First-principles data

| crystal | case | functional | remark | result |
|---|---|---|---|---|
| clean GaAs(001) with the c(4×4)β reconstruction | reaction Si2H6(g) → SiH3* + SiH3* (dissociative adsorption) at the two atoms of one dimer (bare As and bare As), central dimer of the block, 1.28 nm² surface cell | HSE06-D3(BJ)//r2SCAN+rVV10 | not checked against measurements | E_ads before reaction (negative = bound) -0.57 eV |
| fluorinated rutile TiO2(110) surface with 5.2 terminal and 5.2 bridging F atoms per nm² | etch step *TiF2 + HF(g) → *TiF2-F + H (on 1 O) (HF splitting its H-F bond), site with four Ti–O bonds (1.86, 1.90, 1.90, 2.02 Å) and two Ti–F bonds (1.97, 1.97 Å) on one Ti in the starting structure, 1.15 nm² per cell | HSE06-D3(BJ)//r2SCAN+rVV10 | not checked against measurements; sensitive to the slab's thickness; the surface is metastable, as it has a lower form | E_ads before reaction (negative = bound) -0.24 eV; reaction energy with the separated reactants as the zero of energy 0.63 eV |
| amorphous SiO2 with an areal fluorine density of 4.1 atoms/nm² | etch step (*O)SiF3 + CHF3(g) → *OCHF2 + SiF4(g) (CHF3 breaking the last Si-O back bond; once the site has reacted with 1 HF), at the silicon atom originally bound to fluorine at 1.56, 1.57 and 1.57 Å and to oxygen at 1.61 Å, with the 1.61 Å bond being cleaved, 1.45 nm² slab model | HSE06-D3(BJ)//r2SCAN+rVV10 with a CCSD(T) cluster correction | not checked against measurements; one patch of a glass that a learned potential made; one site of one small amorphous model; the surface is metastable, as it has a lower form | adsorption energy E_ads before reaction (negative = exothermic) -0.17 eV; relative energy of the separated products (separated reactants = 0) -0.03 eV; reaction energy before product desorption (relative to isolated reactants) -0.24 eV; desorption energy E_des of the volatile product 0.21 eV |
| Ge(111), with one H on each top Ge atom | reaction Ge-H* + SiMe3(NMe2) → Ge-SiMe3* + HNMe2 (ligand exchange on a hydrogen-ended surface), 1.25 nm² cell | HSE06-D3(BJ)//r2SCAN+rVV10 | not checked against measurements | E_ads before reaction (negative = bound) -0.54 eV; reaction energy after desorption of the gaseous product, relative to the separated reactants -0.29 eV; energy of the adsorbed products relative to the separated reactants, before desorption -0.67 eV; desorption energy E_des (gaseous product) 0.38 eV |
| Cl/Si(001)-(2×1) with ε∥ = +1.5% | reaction GeH4(g) + Cl* → H* + GeH3Cl(g) (exchange with a surface group; the two bonds swap partners) at a surface Si atom, lateral cell area of 2.44 nm² | HSE06-D3(BJ)//r2SCAN+rVV10 | not checked against measurements | E_ads before reaction (negative = bound) -0.18 eV; reaction energy after desorption of the gaseous product, relative to the separated reactants 0.28 eV; energy of the adsorbed products relative to the separated reactants, before desorption 0.10 eV; desorption energy E_des (gaseous product) 0.19 eV |
| 4H-SiC(0001) with single-bilayer steps and hydrogen passivation everywhere but the reaction site | reaction SiH3Cl(g) → SiH3* + Cl* (dissociative adsorption; SiH3 goes to the C atom and Cl to the Si atom) at an atom of a step's edge and the lower terrace's nearest (bare C and bare Si), lateral cell area of 2.62 nm² | RPBE//r2SCAN+rVV10 | not checked against measurements | E_ads before reaction (negative = bound) 0.15 eV; reaction energy with the separated reactants as the zero of energy, to the product -1.85 eV |
| Si(001)-2×1 with H background coverage around the reaction site and one Sn surface atom at the nearest like site not bonded to that site | reaction Ge2H6(g) → GeH3* + GeH3* (dissociative adsorption) at the two atoms of one dimer (bare Si and bare Si), lateral cell area of 2.36 nm² | r2SCAN+rVV10 | not checked against measurements | E_ads before reaction (negative = bound) -0.51 eV; reaction energy with the separated reactants as the zero of energy, to the product -2.67 eV |
| bare InP(001)(2×4) mixed-dimer surface | reaction In(CH3)3(g) → In(CH3)2* + CH3* (dissociative adsorption; In(CH3)2 goes to the P atom and CH3 to the In atom) at the two atoms of one dimer (bare In and bare P), lateral cell area of 2.77 nm² | ωB97M-V//r2SCAN+rVV10 | not checked against measurements | E_ads before reaction (negative = bound) -0.92 eV; reaction energy with the separated reactants as the zero of energy, to the product -1.38 eV |
| otherwise hydrogen-covered Si0.5Ge0.5(001)-(2×1) surface, epitaxially strained to the Si lattice parameter (−2.0%) | reaction Ge2H6(g) → GeH3* + GeH3* (dissociative adsorption) at the two atoms of one dimer (bare Si and bare Si), lateral cell area of 2.36 nm² | RPBE//r2SCAN+rVV10 | not checked against measurements; one random arrangement of the alloy | E_ads before reaction (negative = bound) 0.26 eV; reaction energy with the separated reactants as the zero of energy, to the product -1.76 eV |
| YF3(010) | ligand transfer F* + Al(CH3)3 → CH3* + AlF(CH3)2, which hands CH3 to a top Y atom (originally bonded to 8 F), 1.66 nm² cell | r2SCAN+rVV10 | not checked against measurements | E_ads before reaction (negative = bound) -1.24 eV; ΔEr from isolated reactants to desorbed products 0.80 eV; ΔE from separated reactants to adsorbed products, prior to desorption -1.14 eV; desorption energy of the product molecule 1.94 eV |
| bare TiO2-terminated tetragonal SrTiO3(001) | etch step Cl2(g) → Cl (on 1 O and 1 Ti) + Cl (on 1 Ti) (Cl2 breaking its Cl-Cl bond), A = 1.21 nm² per surface cell | HSE06-D3(BJ)//r2SCAN+rVV10 | not checked against measurements | E_ads before reaction (negative = bound) -0.60 eV; reaction energy with the separated reactants as the zero of energy -1.27 eV |
| bare NiAl(110) surface | etch step HCl(g) → Cl (on 1 Al and 2 Ni) + H (on 1 Al and 1 Ni) (HCl breaking its H-Cl bond), A = 0.92 nm² per surface cell | r2SCAN+rVV10 | not checked against measurements | E_ads before reaction (negative = bound) -0.24 eV; reaction energy with the separated reactants as the zero of energy -1.40 eV |
| H-covered GaN(0001)-2×2 with N adatoms | reaction CH3(g) + H* → CH4(g) (abstraction by a radical) at a surface N adatom, 1.05 nm² cell | HSE06-D3(BJ)//r2SCAN+rVV10 | not checked against measurements; an electron probably moves on adsorption; the surface has already gained unpaired spins | E_ads before reaction (negative = bound) -1.05 eV |
| clean (0001) face of α-phase Al2O3 | etch step Br2(g) → Br (on 1 Al) + Br (on 1 O) (Br2 breaking its Br-Br bond), 1.37 nm² slab model | rev-vdW-DF2//r2SCAN+rVV10 | not checked against measurements | adsorption energy E_ads before reaction (negative = exothermic) -0.77 eV; product energy minus the sum of the isolated reactant energies -0.48 eV |
| monolayer MoS2, with one top S in 16 missing | etch step SOCl2(g) → Cl (on 3 Mo) + SOCl (near the surface, with no covalent bond to it) (SOCl2 breaking its S-Cl bond), 1.40 nm² slab model | r2SCAN+rVV10 | not checked against measurements | adsorption energy E_ads before reaction (negative = exothermic) -0.41 eV |
| Si(001)-(2×1) with H on the surrounding sites and one subsurface Ga atom right under the reaction site | reaction Si2H6(g) → SiH3* + SiH3* (dissociative adsorption) at the two atoms of one dimer (bare Si and bare Si), lateral cell area of 2.36 nm² | HSE06-D3(BJ)//r2SCAN+rVV10 | not checked against measurements | E_ads before reaction (negative = bound) -0.64 eV; reaction energy with the separated reactants as the zero of energy, to the product -2.04 eV |
| adsorbate-free Mo(110) | reaction SiMe3(NMe2) → SiMe3* + NMe2* (dissociative adsorption), lateral cell area of 1.12 nm² | rev-vdW-DF2//r2SCAN+rVV10 | not checked against measurements | E_ads before reaction (negative = bound) -1.11 eV; reaction energy with the separated reactants as the zero of energy, to the product -2.15 eV |
| a-HfO2 surface, F surface density 6.7 nm⁻² | ligand transfer F* + Hacac → acac* + HF, which hands acac to a top Hf atom (originally bonded to 5 F and 1 O), A = 1.19 nm² per surface cell | r2SCAN+rVV10 | not checked against measurements; one patch of a glass that a learned potential made; the surface is metastable, as it has a lower form | E_ads before reaction (negative = bound) -1.64 eV; ΔE from separated reactants to adsorbed products, prior to desorption -0.73 eV; ΔE_rxn (separated reactants → separated products, lowest-energy surface configuration found) -0.44 eV |
| LaF3(0001) | ligand transfer F* + Sn(acac)2 → acac* + SnF(acac), which hands acac to a top La atom (originally bonded to 9 F), 1.33 nm² cell | HSE06-D3(BJ)//r2SCAN+rVV10 | not checked against measurements | E_ads before reaction (negative = bound) -1.62 eV; ΔE from separated reactants to adsorbed products, prior to desorption -1.32 eV |
| monolayer h-BN | etch step ClF3(g) → ClF2 (near the surface, with no covalent bond to it) + F (on 1 B), where the ClF2 is held as an anion (ClF3 breaking its Cl-F bond), 1.35 nm² slab model | HSE06-D3(BJ)//r2SCAN+rVV10 | not checked against measurements | adsorption energy E_ads before reaction (negative = exothermic) -0.22 eV |
| AlN(10-10), with one NH2 on each top Al and one H on each top N | reaction N-H* + Hf(NMe2)4 → N-Hf(NMe2)3* + HNMe2 (first ligand exchange), 0.93 nm² cell | r2SCAN+rVV10 | not checked against measurements | E_ads before reaction (negative = bound) -1.09 eV; reaction energy after desorption of the gaseous product, relative to the separated reactants -0.80 eV; reaction energy for the lowest-energy site found, between separated reactants and separated products -0.89 eV; energy of the adsorbed products relative to the separated reactants, before desorption -1.20 eV; desorption energy E_des (gaseous product) 0.40 eV |
| clean Si0.75Ge0.25(001)-(2×1) surface, pseudomorphically strained to Si (−1.0% strain) | reaction SiH4(g) → SiH3* + H* (dissociative adsorption) at the two atoms of one dimer (bare Si and bare Si), lateral cell area of 2.36 nm² | rev-vdW-DF2//r2SCAN+rVV10 | not checked against measurements; one random arrangement of the alloy | E_ads before reaction (negative = bound) -0.39 eV; reaction energy with the separated reactants as the zero of energy, to the product -1.96 eV |
| MgF2(110) | ligand transfer F* + Al(CH3)3 → CH3* + AlF(CH3)2, which hands CH3 to a top Mg atom (originally bonded to 5 F), 1.58 nm² cell | HSE06-D3(BJ)//r2SCAN+rVV10 | not checked against measurements | E_ads before reaction (negative = bound) -1.41 eV; ΔEr from isolated reactants to desorbed products 1.37 eV |
| amorphous Si3N4 surface with 4.3 F/nm² and 4.3 NH/nm² | etch step (*N)SiF3 + HCl(g) → *NH + SiClF3(g) (HCl breaking the last Si-N back bond; once the site has reacted with 2 HF), at the silicon atom originally bound to fluorine at 1.57, 1.57 and 1.58 Å and to nitrogen at 1.68 Å, with the 1.68 Å bond being cleaved, 1.16 nm² slab model | r2SCAN+rVV10 | not checked against measurements; one patch of a glass that a learned potential made; one site of one small amorphous model; the reference surface relaxed to a lower form; the surface is metastable, as it has a lower form | adsorption energy E_ads before reaction (negative = exothermic) -0.35 eV |